DFT results

According to BEEF-vdW (VASP), O2 on Os(0001) at -3% strain, with oxygen at 3/4 ML has a O2 dissociation barrier of 1.3 eV, a O2 dissociative adsorption energy of -1.29 eV and a work function before O2 arrives of 6.41 eV.